First-principles data

## Cr4Rh7Pt in P-1
DFT-r2SCAN results
calculated electronic band gap: 0.00 eV

## RhCoSr3O6 in C2/c
DFT-HSE06 results
calculated electronic band gap: 1.72 eV

## TaW5 in C2/m
DFT-r2SCAN results
calculated electronic band gap: 0.00 eV

## CoW2P3 in C2/m
DFT-r2SCAN results
calculated electronic band gap: 0.00 eV

## CrLaO4Br in C2/m
DFT-HSE06 results
calculated electronic band gap: 1.84 eV

## C6H8ClNO3 in P2_1/c
DFT-HSE06 results
calculated electronic band gap: 4.17 eV

## Au2Cs6I2Br in C2/m
DFT-HSE06 results
calculated electronic band gap: 0.00 eV

## C12H12BIN8Pb in P-1
DFT-HSE06 results
calculated electronic band gap: 4.52 eV